Mg16IrAl12 (R3m) by r²SCAN → Ir 5d electron count per atom (filled states) 8.4, mean energy of the filled iridium 5d states measured from the Fermi level -2.87 eV, Al 3p electron count per atom (filled states) 3.0, mean energy of the filled aluminum 3p states measured from the Fermi level -3.31 eV
C20H18F4N2NiO6 (P-1) by r2SCAN+rVV10 → C 2p electron count per atom (filled states) 2.6, normalized first moment of the occupied C 2p projected density of states about the VBM -5.54 eV, O 2p electron count per atom (filled states) 4.6, normalized first moment of the occupied O 2p projected density of states about the VBM -4.04 eV, F 2p electron count per atom (filled states) 5.2, normalized first moment of the occupied F 2p projected density of states about the VBM -6.67 eV
Ca₃LaIn₄ (P4/mmm, tetragonal) by r²SCAN → In 5p electron count per atom (filled states) 2.5, mean energy of the filled indium 5p states measured from the Fermi level -1.56 eV
BiSnF₅ (Cm, monoclinic) by r²SCAN → Bi 6s electron count per atom (filled states) 1.9, normalized first moment of the occupied Bi 6s projected density of states about the VBM -8.59 eV, Bi 6p electron count per atom (filled states) 1.0, normalized first moment of the occupied Bi 6p projected density of states about the VBM -5.08 eV, Sn 5s electron count per atom (filled states) 1.8, normalized first moment of the occupied Sn 5s projected density of states about the VBM -3.04 eV
NbVB₄ (Immm, orthorhombic) by r²SCAN → Nb 4d electron count per atom (filled states) 4.1, mean energy of the filled niobium 4d states measured from the Fermi level -4.81 eV, V 3d electron count per atom (filled states) 3.9, mean energy of the filled vanadium 3d states measured from the Fermi level -2.94 eV, B 2p electron count per atom (filled states) 2.5, mean energy of the filled boron 2p states measured from the Fermi level -6.10 eV
Ba₂GeN₂ (Cmce, orthorhombic) by r²SCAN → Ba 5p electron count per atom (filled states) 5.9, mean energy of the filled barium 5p states measured from the Fermi level -13.07 eV, Ge 4s electron count per atom (filled states) 1.4, mean energy of the filled germanium 4s states measured from the Fermi level -8.43 eV, Ge 4p electron count per atom (filled states) 2.0, mean energy of the filled germanium 4p states measured from the Fermi level -2.99 eV
YInTeO6 (P312) by r²SCAN → Y 4d electron count per atom (filled states) 1.0, normalized first moment of the occupied Y 4d projected density of states about the VBM -2.63 eV, In 5s electron count per atom (filled states) 0.5, normalized first moment of the occupied In 5s projected density of states about the VBM -4.66 eV, In 5p electron count per atom (filled states) 0.7, normalized first moment of the occupied In 5p projected density of states about the VBM -2.98 eV
Na2CeUS4 (P2/m) by r²SCAN → Ce 5d electron count per atom (filled states) 1.7, Ce 4f electron count per atom (filled states) 1.2, normalized first moment of the occupied Ce 4f projected density of states about the VBM -0.70 eV, U 6d electron count per atom (filled states) 2.0, U 5f electron count per atom (filled states) 3.1, normalized first moment of the occupied U 5f projected density of states about the VBM -0.60 eV
ordered YGa₁.₅Al₀.₅ (Fmmm, orthorhombic) by r²SCAN → Y 4d electron count per atom (filled states) 2.0, mean energy of the filled yttrium 4d states measured from the Fermi level -1.93 eV, Ga 4s electron count per atom (filled states) 1.0, mean energy of the filled gallium 4s states measured from the Fermi level -7.21 eV, Ga 4p electron count per atom (filled states) 2.4, mean energy of the filled gallium 4p states measured from the Fermi level -2.73 eV
La₂Ir₂Pt₂P₃ (I4̄m2, tetragonal) by r²SCAN → Pt 5d electron count per atom (filled states) 8.8, mean energy of the filled platinum 5d states measured from the Fermi level -3.99 eV, P 3p electron count per atom (filled states) 3.5, mean energy of the filled phosphorus 3p states measured from the Fermi level -5.08 eV
C₈H₁₀O₃ (P2₁, monoclinic) by r2SCAN+rVV10 → C 2p electron count per atom (filled states) 2.7, normalized first moment of the occupied C 2p projected density of states about the VBM -4.96 eV, H 1s electron count per atom (filled states) 0.6, normalized first moment of the occupied H 1s projected density of states about the VBM -5.54 eV, O 2p electron count per atom (filled states) 4.7, normalized first moment of the occupied O 2p projected density of states about the VBM -3.81 eV
LuPd₂Si (Pnma, orthorhombic) by r²SCAN → Si 3p electron count per atom (filled states) 3.0, mean energy of the filled silicon 3p states measured from the Fermi level -3.80 eV